Computed values

rev-vdW-DF2 gives Ti(0001) with adsorbed ClF₃ and no other surface species or termination layer (coverage 0.84 per nm², reacted: split into Cl (on Ti) and 3 × F (on Ti), 3 Cl-F bonds opened) (remark: the program warned about an electronic state) a shortest bond length between an Cl atom of the adsorbate and an Ti atom of the surface of 2.47 Å.